| Compound | Case | Theory | Workfunction [eV] |
|---|---|---|---|
| Cu2Al3 | (010) film, about 9 Å thick ({331} on the underlying cubic axes), with Mg for the outermost Al | DFT (PBEsol) | 3.69 |